* In3Ga4P5As2 (Cm), neutral P-on-In antisite (site 3 of 3), 42-atom cell: r²SCAN mean outward shift of the defect site's first shell of neighbours -0.051 Å, largest shift of a host atom 0.157 Å
* TaRuPtPd (Pmmm), neutral Pd vacancy, 32-atom cell: r²SCAN mean outward shift of the defect site's first shell of neighbours -0.059 Å, largest shift of a host atom 0.101 Å
* Ta3NbCo12 (P-6m2), neutral Co-on-Ta antisite (site 2 of 2), 48-atom cell: GGA-PBEsol mean outward shift of the defect site's first shell of neighbours -0.073 Å, largest shift of a host atom 0.095 Å
* Mg14MnBi (P-6m2), neutral Mg vacancy (next to 12 Mg), 32-atom cell: r²SCAN mean outward shift of the defect site's first shell of neighbours -0.025 Å, largest shift of a host atom 0.074 Å
* TiPt$_9$Pd$_2$ (P4/mmm), neutral Pt vacancy (V$_{\mathrm{Pt}}$) (site 1 of 4), 24-atom supercell: r²SCAN mean outward shift of the defect site's first shell of neighbours -0.043 Å, largest shift of a host atom 0.066 Å
* Ta$_{12}$V (R$\bar{3}$m), neutral vanadium vacancy (Vac$_{\mathrm{V}}$), 52-atom supercell: r²SCAN mean outward shift of the defect site's first shell of neighbours -0.270 Å, largest shift of a host atom 0.323 Å
* CoAgCu$_3$ (I4mm), neutral Cu vacancy (V$_{\mathrm{Cu}}$) (next to 4 Ag, 4 Co and 4 Cu), 25-atom supercell: r²SCAN mean outward shift of the defect site's first shell of neighbours -0.026 Å, largest shift of a host atom 0.071 Å
* Cs$_4$AsI (R$\bar{3}$m), neutral As vacancy (V$_{\mathrm{As}}$), 24-atom supercell: r²SCAN mean outward shift of the defect site's first shell of neighbours 0.210 Å, largest shift of a host atom 0.229 Å
* Mn$_2$FeGe$_3$ (Cmmm), neutral Ge vacancy (V$_{\mathrm{Ge}}$) (site 1 of 2), 36-atom supercell: r²SCAN mean outward shift of the defect site's first shell of neighbours 0.010 Å, largest shift of a host atom 0.053 Å
* Ti2SiGe3 (C222), neutral Ge vacancy (10-fold site), 36-atom cell: r²SCAN mean outward shift of the defect site's first shell of neighbours -0.049 Å, largest shift of a host atom 0.247 Å
* Ag$_2$CuAl$_4$ (Imm2), neutral Al vacancy (V$_{\mathrm{Al}}$) (next to 5 Ag, 3 Al and 4 Cu), 35-atom supercell: r²SCAN mean outward shift of the defect site's first shell of neighbours -0.034 Å, largest shift of a host atom 0.441 Å
* In$_4$Ga$_2$PAs$_5$ (Pm), neutral As-on-Ga antisite defect (As$_{\mathrm{Ga}}$) (site 1 of 2), 24-atom supercell: r²SCAN mean outward shift of the defect site's first shell of neighbours 0.101 Å, largest shift of a host atom 0.132 Å
* B3N2P (C222), neutral P vacancy, 72-atom cell: HSE mean outward shift of the defect site's first shell of neighbours -0.126 Å, largest shift of a host atom 0.182 Å
* Nb$_3$AlC$_2$N$_2$ (P3m1), neutral Nb vacancy (V$_{\mathrm{Nb}}$) (next to 4 C), 32-atom supercell: r²SCAN mean outward shift of the defect site's first shell of neighbours 0.066 Å, largest shift of a host atom 0.115 Å
* In$_3$GaAs$_3$Sb (R3m), neutral Ga vacancy (V$_{\mathrm{Ga}}$), 32-atom supercell: r²SCAN mean outward shift of the defect site's first shell of neighbours -0.224 Å, largest shift of a host atom 0.354 Å
* YRhBi$_2$ (P4/nmm), neutral Y vacancy (V$_{\mathrm{Y}}$), 32-atom supercell: r²SCAN mean outward shift of the defect site's first shell of neighbours -0.017 Å, largest shift of a host atom 0.198 Å
* WSeS (P-6m2), neutral W-on-S antisite, 24-atom cell: r2SCAN+rVV10 mean outward shift of the defect site's first shell of neighbours -0.070 Å, largest shift of a host atom 0.079 Å
* Ga$_8$As$_5$Sb$_3$ (P$\bar{4}$), neutral Ga-on-Sb antisite defect (Ga$_{\mathrm{Sb}}$) (site 1 of 2), 32-atom supercell: r²SCAN mean outward shift of the defect site's first shell of neighbours -0.119 Å, largest shift of a host atom 0.128 Å
* CsScTl$_2$Cl$_6$ (R3), neutral Cl vacancy (V$_{\mathrm{Cl}}$) (site 1 of 2), 30-atom supercell: GGA-PBEsol mean outward shift of the defect site's first shell of neighbours 0.519 Å, largest shift of a host atom 1.512 Å
* Sc$_3$In$_3$Ga$_2$N$_8$ (Cm), neutral In-on-Ga antisite defect (In$_{\mathrm{Ga}}$) (5-fold site), 48-atom supercell: r²SCAN mean outward shift of the defect site's first shell of neighbours 0.113 Å, largest shift of a host atom 0.158 Å
* SnSi$_6$CGe$_6$ (P1), neutral Ge vacancy (V$_{\mathrm{Ge}}$) (site 2 of 6), 28-atom supercell: r²SCAN mean outward shift of the defect site's first shell of neighbours -0.094 Å, largest shift of a host atom 0.580 Å
* Hf$_8$C$_3$N$_2$ (C2/m), neutral C vacancy (V$_{\mathrm{C}}$) (site 2 of 2), 26-atom supercell: r²SCAN mean outward shift of the defect site's first shell of neighbours 0.032 Å, largest shift of a host atom 0.069 Å
* TaNb$_5$As$_2$P$_4$ (Cm), neutral As vacancy (V$_{\mathrm{As}}$) (site 2 of 2), 36-atom supercell: r²SCAN mean outward shift of the defect site's first shell of neighbours 0.003 Å, largest shift of a host atom 0.054 Å
* Ba$_2$AuO$_2$Br (R$\bar{3}$m), neutral Br vacancy (V$_{\mathrm{Br}}$), 24-atom supercell: HSE mean outward shift of the defect site's first shell of neighbours -0.004 Å, largest shift of a host atom 0.009 Å